First-principles data

Calculations on ZnN6 [C2] with RS-DDH yield a theoretical largest gap near E_F of 6.439 eV and a theoretical E_LUMO − E_HOMO of 6.439 eV.
Calculations on substitutional indium on the calcium site (InCa) (site 3 of 3) in breyite (calcium metasilicate) [P-1] (1-in-6 replacement) with DSH (remark: doubtful) yield a theoretical largest gap near E_F of 3.079 eV.
With r2SCAN, we obtain for a neutral zinc antisite on the cadmium site (ZnCd) (site 1 of 2) in ZnCd3S2Se2 [Cmm2] (periodic cell with 32 atoms) a theoretical largest gap near E_F of 1.368 eV and a theoretical E_LUMO − E_HOMO of 1.368 eV.
With HSE06, we obtain for a neutral sulfur antisite on the tellurium site (STe) (next to 2 Mo and 1 W) in a sheet of MoWS2Te2 (periodic cell with 36 atoms) a theoretical largest gap near E_F of 1.617 eV and a theoretical E_LUMO − E_HOMO of 1.617 eV.
With LDA+U, we obtain for the neutral oxygen self-interstitial (O_{i}) in Cr2Tl2BaO8 [R-3m] (periodic cell with 26 atoms) a theoretical largest gap near E_F of 1.735 eV and a theoretical E_LUMO − E_HOMO of 0.015 eV.
With HSE06, we obtain for SnGa11P4As4Sb4 [Cm] a theoretical largest gap near E_F of 0.457 eV and a theoretical E_LUMO − E_HOMO of 0.000 eV.
Calculations on substitutional bismuth on the tellurium site (BiTe) (site 3 of 5) in Ge7S2Te5 [Cm] (1-in-15 replacement) with HSE06 yield a theoretical largest gap near E_F of 0.579 eV and a theoretical E_LUMO − E_HOMO of 0.000 eV.
With HSE06, we obtain for Sn2Pb3S3Te2 [Cm] a theoretical largest gap near E_F of 0.982 eV and a theoretical E_LUMO − E_HOMO of 0.982 eV.
With HSE06, we obtain for ε-vanadyl phosphate [Cc] a theoretical largest gap near E_F of 3.240 eV and a theoretical E_LUMO − E_HOMO of 3.240 eV.
With HSE06, we obtain for B5N3P2 [R3m] a theoretical largest gap near E_F of 0.819 eV and a theoretical E_LUMO − E_HOMO of 0.819 eV.
Calculations on a neutral sulfur monovacancy (VS) (site 4 of 4) in SnTiS4 [P-3m1] (periodic cell with 36 atoms) with r2SCAN+D3(BJ) (remark: doubtful) yield a theoretical largest gap near E_F of 0.286 eV.
With r2SCAN+rVV10, we obtain for substitutional thallium on the tin site (TlSn) in SnSb2Te4 [R-3m] (1-in-4 replacement) a theoretical largest gap near E_F of 0.304 eV and a theoretical E_LUMO − E_HOMO of 0.000 eV.